Computed values

Calculations on the S_Si-Sn_Si complex in c-Si (charge +1, spin 1/2, about C3v symmetry, nucleus: S with 3 Si at 2.41 to 2.42 Å and 1 Sn at 2.65 Å, part of the defect, 2.41 Å from the atom with the most spin) with r²SCAN on HSE06 geometries (remark: probably depends on the cell's size) yield a quadrupole coupling eQVzz/h of ³³S of 7.09 MHz and a net spin on the atom (in its Voronoi cell) of 0.039 electrons.
Calculations on the Li_Zn-S_O complex in wurtzite ZnO (space group P6_3mc) (charge 0, spin 1/2, about Cs symmetry, nucleus: S with 3 Zn at 2.28 to 2.30 Å and 1 Li at 2.43 Å, part of the defect and with the most spin) with r²SCAN on HSE06 geometries (remark: this charge is never the stable one) yield a quadrupole coupling eQVzz/h of ³³S of -15.7 MHz and a net spin on the atom (in its Voronoi cell) of 0.372 electrons.